Computed values

DFT (r2SCAN) gives interstitial chlorine (Clᵢ) in a-O₀.₆₆₆₇Si₀.₃₃₃₃ (average over sites, Fermi level at the valence band maximum, referenced to the Cl₂ molecule) (remark: the same calculation in HSE06 failed its lab check; a learned potential made the glass) a formation energy (charge +1) of 0.30 eV, a formation energy (charge 0) of 1.02 eV and a formation energy (charge -1) of 3.55 eV. DFT (r2SCAN) predicts that Sn on Si's site in amorphous HfSiO4 (mean over sites, Fermi level at the valence band's top, against grey Sn and Si) (remark: the same calculation in HSE06 failed its lab check; a learned potential made the glass) has a formation energy (charge +1) of 4.89 eV, a formation energy (charge 0) of 4.79 eV, a formation energy (charge -1) of 8.00 eV and a formation energy (charge -2) of 10.54 eV. DFT (r2SCAN) predicts that a tungsten substitutional on gallium (WGa) in a-O₀.₅₇₁₄In₀.₁₄₂₉Ga₀.₁₄₂₉Zn₀.₁₄₂₉ (averaged over sites, EF = E_VBM, chemical potentials from bcc W and α-Ga) (remark: the same calculation in HSE06 failed its lab check; a learned potential made the glass) has a formation energy (charge +3) of -4.66 eV, a formation energy (charge +2) of -2.56 eV and a formation energy (charge +1) of -1.32 eV. DFT (r2SCAN) gives a bromine substitutional on nitrogen (BrN) in a-Si–N (42.9 at.% Si and 57.1 at.% N) (⟨E_f⟩ over sites, EF − E_VBM = 0 eV, reservoirs: Br₂ solid and N₂ molecules) (remark: the same calculation in HSE06 failed its lab check in oxides; a learned potential made the glass; a lower structure may be missing) a formation energy (charge +2) of 2.82 eV, a formation energy (charge +1) of 4.27 eV, a formation energy (charge 0) of 5.56 eV and a formation energy (charge -1) of 7.84 eV. DFT (r2SCAN) predicts that a nitrogen substitutional on oxygen (NO) in a-O₀.₇₁₄₃Ta₀.₂₈₅₇ (site mean, εF = ε_VBM, chemical potentials taken from the total energies of the N₂ and O₂ molecules) (remark: the same calculation in HSE06 failed its lab check; a learned potential made the glass) has a formation energy (charge +1) of 3.52 eV, a formation energy (charge 0) of 5.03 eV and a formation energy (charge -1) of 6.26 eV.